Computed values

gas-phase reaction SnCl2(OMe2) → SnCl2 + Me2O by ωB97M-V//PBE0-D3(BJ) (remark: not checked against measurements) -> ΔH_diss(298 K) of the bond 72.2 kJ mol⁻¹, free energy change ΔG for the reaction at 298 K, 1 bar 29 kJ mol⁻¹, free energy change ΔG for the reaction at 500 K, 1 bar -2 kJ mol⁻¹, free energy change ΔG for the reaction at 700 K, 1 bar -32 kJ mol⁻¹